First-principles data

- YIrZn (Pnma): r2SCAN meta-GGA mean interband ε2 from 800 to 2500 nm 33
- triclinic C$_{14}$H$_{9}$ClN$_{4}$O$_{5}$S (P$\bar{1}$): r²SCAN+rVV10 volume 10.7 Å³/atom
- rhombohedral F6 Mg1 Na3 (R$\bar{3}$): r2SCAN meta-GGA nearest neighbours (Mg–F) 1.96 Å, nearest neighbours (Na–F) 2.25 Å
- K5LaO4 (Immm): HSE06 hybrid DFT computed band gap 2.88 eV
- PdV4Se8 (F-43m): r²SCAN with spin–orbit coupling spin magnetisation 0.30 T
- antifluorite sodium selenide (Fm$\bar{3}$m): r²SCAN+rVV10 mean Bader charge (Na) 0.82 e, mean Bader charge (Se) -1.65 e
- cubic Cs2 Cu1 F6 Na1 (Fm$\bar{3}$m): r2SCAN meta-GGA elastic constant (C11) 61.9 GPa, elastic constant (C12) 33.9 GPa, elastic constant (C44) 27.1 GPa
- Cs2KFeCl6 (Fm-3m): r²SCAN+U+rVV10 shifted to the HSE06 gap refractive index at long wavelengths 1.74, electronic permittivity 3.04, refractive index at 589 nm 1.80, Abbe number 17, onset of direct absorption at 1 per μm 3.52 eV, computed onset above band gap 0.18 eV